Simulation summary

When the (0001) surface of Ti16Cu11P16S8 (P-3m1) is calculated with DFT-r2SCAN, the WF is 4.1 eV.

We ran DFT-r2SCAN on Be4C9Ti9 (R-3m) and found that its volume per atom is 9 Å³ per atom.

We ran DFT-PBEsol on CGaHf2 (P63/mmc) and found that its incompressibility is 150 GPa.

When Au6Se5Tl4 (P31m) is calculated with the study of doping limits (r2SCAN+rVV10, against HSE06's band edges), the n-type Fermi-level limit below EC is 0.23 eV.

We ran r2SCAN+rVV10 on W3Mo3Te8 (R3) and found that its modulus of elasticity in shear is 17 GPa and its Young's modulus of elasticity is 45 GPa.

We ran DFT-r2SCAN on Be4ThN4 (I4/m) and found that its formation energy is -1.2 eV atom⁻¹.

When BaGe (P212121) is calculated with DFT-r2SCAN, the incompressibility is 33 GPa.

We ran DFT-r2SCAN on the (310) AsS3Sc3 surface (I4132) and found that its surface energy per unit area is 0.7 J/m^2.

We ran DFT-PBEsol on CoNiSi2 (P21) and found that its net magnetic moment μ is 0.0 Bohr magnetons per atom.

When AlGaGe4Ir4Pd2Te6 (P21) is calculated with r2SCAN+rVV10, the volume per atom is 20 Å³ per atom.

When C9Sc6Ta2Zr2 (P-1) is calculated with DFT-r2SCAN, the ρ is 6.19 g cm⁻³, the E_hull (compound itself excluded from the hull) is 32 meV/atom, the atomisation energy per atom is 7.07 eV atom⁻¹ and the density of states at the Fermi energy is 0.25 per eV per atom.

We ran DFT-PBEsol on the (103) surface of Zr4NiGe (I422) (no spin) and found that its WF is 3.8 eV.

We ran DFT-r2SCAN on N10Si2Ta2Ti5 (P-3m1) and found that its net magnetic moment μ is 0.0 Bohr magnetons per atom.

We ran DFT-r2SCAN on Ga4N5Ni (P-4m2) and found that its net magnetic moment μ is 0.0 Bohr magnetons per atom.

When AlAs2K3LiMgSb (Ibam) is calculated with r2SCAN+rVV10, the modulus of elasticity in shear is 18 GPa and the Young's modulus of elasticity is 45 GPa.

When TiRuO4 (Cmmm) is calculated with DFT-r2SCAN, the modulus of elasticity in shear is 110 GPa and the Young's modulus of elasticity is 288 GPa.